Simulation summary

Crystal; Symmetry; Case; Functional; net magnetic moment μ [μB/atom]; measured
Mn3Fe4Co; P2/m; -; PBEsol; 1.66; -
Rh2O3(II)-type Fe2O3; -; (100)-plane biaxial strain: -0.75%; HSE06; 2.00; unstrained Fe2O3 (γ, Fd-3m): saturation moment per atom = 0.49 μB (approximate)
LiY2RuO6; P21/c; constrained to the LiLa2RuO6 lattice; EV93; 0.30; -
Cu2Cr3TaS8; R-3m; 120-degree spin ordering; LDA; 0.00; -